{"formula": "gaseous tBu-dad", "case": "name: 1,4-di-tert-butyl-1,4-diazabutadiene", "xc": "G0W0@ωB97X-D3(BJ)//ωB97X-D3(BJ)", "vertical ionization energy from occupied level 1 (counted from the HOMO, degenerate levels as one) [eV]": 9.4, "vertical ionization energy from occupied level 2 (counted from the HOMO, degenerate levels as one) [eV]": 9.6, "vertical ionization energy from occupied level 3 (counted from the HOMO, degenerate levels as one) [eV]": 10.0, "vertical ionization energy from occupied level 4 (counted from the HOMO, degenerate levels as one) [eV]": 11.7, "vertical ionization energy from occupied level 5 (counted from the HOMO, degenerate levels as one) [eV]": 12.2, "vertical ionization energy from occupied level 6 (counted from the HOMO, degenerate levels as one) [eV]": 12.8}
{"formula": "gaseous Mo(CO)2(NH3)", "case": "name: amminedicarbonylmolybdenum", "xc": "G0W0@ωB97X-D3(BJ)//ωB97X-D3(BJ)", "remark": "not checked against measurements; a ground state's spin is unsure", "vertical ionization energy from occupied level 1 (counted from the HOMO, degenerate levels as one) [eV]": 6.4, "vertical ionization energy from occupied level 2 (counted from the HOMO, degenerate levels as one) [eV]": 6.6, "vertical ionization energy from occupied level 3 (counted from the HOMO, degenerate levels as one) [eV]": 7.1, "vertical ionization energy from occupied level 4 (counted from the HOMO, degenerate levels as one) [eV]": 12.7, "vertical ionization energy from occupied level 5 (counted from the HOMO, degenerate levels as one) [eV]": 13.2, "vertical ionization energy from occupied level 6 (counted from the HOMO, degenerate levels as one) [eV]": 13.4}
{"formula": "gaseous MnCl(CO)3", "case": "name: tricarbonylchloromanganese", "xc": "G0W0@ωB97X-D3(BJ)//ωB97X-D3(BJ)", "remark": "not checked against measurements", "vertical ionization energy from occupied level 1 (counted from the HOMO, degenerate levels as one) [eV]": 9.3, "vertical ionization energy from occupied level 2 (counted from the HOMO, degenerate levels as one) [eV]": 9.4, "vertical ionization energy from occupied level 3 (counted from the HOMO, degenerate levels as one) [eV]": 11.5, "vertical ionization energy from occupied level 4 (counted from the HOMO, degenerate levels as one) [eV]": 12.6, "vertical ionization energy from occupied level 5 (counted from the HOMO, degenerate levels as one) [eV]": 15.3, "vertical ionization energy from occupied level 6 (counted from the HOMO, degenerate levels as one) [eV]": 16.4}
{"formula": "gaseous C(OH)", "case": "name: hydroxocarbon", "xc": "G0W0@ωB97X-D3(BJ)//ωB97X-D3(BJ)", "remark": "not checked against measurements", "vertical ionization energy from occupied level 1 (counted from the HOMO, degenerate levels as one) [eV]": 8.6, "vertical ionization energy from occupied level 2 (counted from the HOMO, degenerate levels as one) [eV]": 12.4, "vertical ionization energy from occupied level 3 (counted from the HOMO, degenerate levels as one) [eV]": 13.6, "vertical ionization energy from occupied level 4 (counted from the HOMO, degenerate levels as one) [eV]": 16.0, "vertical ionization energy from occupied level 5 (counted from the HOMO, degenerate levels as one) [eV]": 17.1, "vertical ionization energy from occupied level 6 (counted from the HOMO, degenerate levels as one) [eV]": 17.9}
{"formula": "gaseous Mo(NH2)3", "case": "name: triamidomolybdenum", "xc": "G0W0@ωB97X-D3(BJ)//ωB97X-D3(BJ)", "remark": "not checked against measurements", "vertical ionization energy from occupied level 1 (counted from the HOMO, degenerate levels as one) [eV]": 8.1, "vertical ionization energy from occupied level 2 (counted from the HOMO, degenerate levels as one) [eV]": 8.2, "vertical ionization energy from occupied level 3 (counted from the HOMO, degenerate levels as one) [eV]": 8.6, "vertical ionization energy from occupied level 4 (counted from the HOMO, degenerate levels as one) [eV]": 9.7, "vertical ionization energy from occupied level 5 (counted from the HOMO, degenerate levels as one) [eV]": 12.7, "vertical ionization energy from occupied level 6 (counted from the HOMO, degenerate levels as one) [eV]": 13.0}
{"formula": "gaseous GaF3(C2H4)", "case": "name: (ethylene)trifluorogallium", "xc": "G0W0@ωB97X-D3(BJ)//ωB97X-D3(BJ)", "vertical ionization energy from occupied level 1 (counted from the HOMO, degenerate levels as one) [eV]": 12.6}
{"formula": "gaseous SiH3(OH)", "case": "name: silanol", "xc": "G0W0@ωB97X-D3(BJ)//ωB97X-D3(BJ)", "vertical ionization energy from occupied level 1 (counted from the HOMO, degenerate levels as one) [eV]": 11.8, "vertical ionization energy from occupied level 2 (counted from the HOMO, degenerate levels as one) [eV]": 12.4, "vertical ionization energy from occupied level 3 (counted from the HOMO, degenerate levels as one) [eV]": 13.9, "vertical ionization energy from occupied level 4 (counted from the HOMO, degenerate levels as one) [eV]": 14.0, "vertical ionization energy from occupied level 5 (counted from the HOMO, degenerate levels as one) [eV]": 16.7, "vertical ionization energy from occupied level 6 (counted from the HOMO, degenerate levels as one) [eV]": 19.4}
{"formula": "gaseous Ti(vinyl)Cl3", "case": "name: trichloro(vinyl)titanium", "xc": "G0W0@ωB97X-D3(BJ)//ωB97X-D3(BJ)", "remark": "not checked against measurements", "vertical ionization energy from occupied level 1 (counted from the HOMO, degenerate levels as one) [eV]": 10.8, "vertical ionization energy from occupied level 2 (counted from the HOMO, degenerate levels as one) [eV]": 11.0, "vertical ionization energy from occupied level 3 (counted from the HOMO, degenerate levels as one) [eV]": 11.7, "vertical ionization energy from occupied level 4 (counted from the HOMO, degenerate levels as one) [eV]": 12.2, "vertical ionization energy from occupied level 5 (counted from the HOMO, degenerate levels as one) [eV]": 12.7, "vertical ionization energy from occupied level 6 (counted from the HOMO, degenerate levels as one) [eV]": 13.2}
{"formula": "gaseous SiCl2(py)", "case": "name: dichloro(pyridine)silicon", "xc": "G0W0@ωB97X-D3(BJ)//ωB97X-D3(BJ)", "vertical ionization energy from occupied level 1 (counted from the HOMO, degenerate levels as one) [eV]": 8.2, "vertical ionization energy from occupied level 2 (counted from the HOMO, degenerate levels as one) [eV]": 10.5, "vertical ionization energy from occupied level 3 (counted from the HOMO, degenerate levels as one) [eV]": 11.0, "vertical ionization energy from occupied level 4 (counted from the HOMO, degenerate levels as one) [eV]": 11.1, "vertical ionization energy from occupied level 5 (counted from the HOMO, degenerate levels as one) [eV]": 11.7, "vertical ionization energy from occupied level 6 (counted from the HOMO, degenerate levels as one) [eV]": 11.8}
{"formula": "gaseous TaO(OH)", "case": "name: hydroxooxotantalum", "xc": "G0W0@ωB97X-D3(BJ)//ωB97X-D3(BJ)", "remark": "not checked against measurements; spin-contaminated", "vertical ionization energy from occupied level 1 (counted from the HOMO, degenerate levels as one) [eV]": 7.7, "vertical ionization energy from occupied level 2 (counted from the HOMO, degenerate levels as one) [eV]": 12.2, "vertical ionization energy from occupied level 3 (counted from the HOMO, degenerate levels as one) [eV]": 12.3, "vertical ionization energy from occupied level 4 (counted from the HOMO, degenerate levels as one) [eV]": 12.5, "vertical ionization energy from occupied level 5 (counted from the HOMO, degenerate levels as one) [eV]": 13.4, "vertical ionization energy from occupied level 6 (counted from the HOMO, degenerate levels as one) [eV]": 13.9}
{"formula": "gaseous SiMe(vinyl)", "case": "name: methyl(vinyl)silicon", "xc": "G0W0@ωB97X-D3(BJ)//ωB97X-D3(BJ)", "vertical ionization energy from occupied level 1 (counted from the HOMO, degenerate levels as one) [eV]": 8.4, "vertical ionization energy from occupied level 2 (counted from the HOMO, degenerate levels as one) [eV]": 10.7, "vertical ionization energy from occupied level 3 (counted from the HOMO, degenerate levels as one) [eV]": 11.0, "vertical ionization energy from occupied level 4 (counted from the HOMO, degenerate levels as one) [eV]": 13.7, "vertical ionization energy from occupied level 5 (counted from the HOMO, degenerate levels as one) [eV]": 14.2, "vertical ionization energy from occupied level 6 (counted from the HOMO, degenerate levels as one) [eV]": 15.2}
{"formula": "gaseous FeI2(CO)3", "case": "name: tricarbonyldiiodoiron", "xc": "G0W0@ωB97X-D3(BJ)//ωB97X-D3(BJ)", "remark": "not checked against measurements; a ground state's spin is unsure", "vertical ionization energy from occupied level 1 (counted from the HOMO, degenerate levels as one) [eV]": 8.6, "vertical ionization energy from occupied level 2 (counted from the HOMO, degenerate levels as one) [eV]": 9.1, "vertical ionization energy from occupied level 3 (counted from the HOMO, degenerate levels as one) [eV]": 9.2, "vertical ionization energy from occupied level 4 (counted from the HOMO, degenerate levels as one) [eV]": 9.2, "vertical ionization energy from occupied level 5 (counted from the HOMO, degenerate levels as one) [eV]": 9.3, "vertical ionization energy from occupied level 6 (counted from the HOMO, degenerate levels as one) [eV]": 9.5}
{"formula": "gaseous RuH2F", "case": "name: fluorodihydridoruthenium", "xc": "G0W0@ωB97X-D3(BJ)//ωB97X-D3(BJ)", "remark": "not checked against measurements; a species has a lower, rearranged form", "vertical ionization energy from occupied level 1 (counted from the HOMO, degenerate levels as one) [eV]": 9.3, "vertical ionization energy from occupied level 2 (counted from the HOMO, degenerate levels as one) [eV]": 9.6, "vertical ionization energy from occupied level 3 (counted from the HOMO, degenerate levels as one) [eV]": 9.8, "vertical ionization energy from occupied level 4 (counted from the HOMO, degenerate levels as one) [eV]": 10.1, "vertical ionization energy from occupied level 5 (counted from the HOMO, degenerate levels as one) [eV]": 10.2, "vertical ionization energy from occupied level 6 (counted from the HOMO, degenerate levels as one) [eV]": 12.1}
{"formula": "gaseous AlF(OH)2", "case": "name: fluorodihydroxoaluminium", "xc": "G0W0@ωB97X-D3(BJ)//ωB97X-D3(BJ)", "vertical ionization energy from occupied level 1 (counted from the HOMO, degenerate levels as one) [eV]": 12.5}
{"formula": "gaseous Pt(PF3)4", "case": "name: tetrakis(trifluorophosphine)platinum", "xc": "G0W0@ωB97X-D3(BJ)//ωB97X-D3(BJ)", "remark": "not checked against measurements", "vertical ionization energy from occupied level 1 (counted from the HOMO, degenerate levels as one) [eV]": 9.6, "vertical ionization energy from occupied level 2 (counted from the HOMO, degenerate levels as one) [eV]": 12.1, "vertical ionization energy from occupied level 3 (counted from the HOMO, degenerate levels as one) [eV]": 14.6, "vertical ionization energy from occupied level 4 (counted from the HOMO, degenerate levels as one) [eV]": 15.4, "vertical ionization energy from occupied level 5 (counted from the HOMO, degenerate levels as one) [eV]": 16.2, "vertical ionization energy from occupied level 6 (counted from the HOMO, degenerate levels as one) [eV]": 16.6}
{"formula": "gaseous GaFBr2", "case": "name: dibromofluorogallium", "xc": "G0W0@ωB97X-D3(BJ)//ωB97X-D3(BJ)", "vertical ionization energy from occupied level 1 (counted from the HOMO, degenerate levels as one) [eV]": 11.5}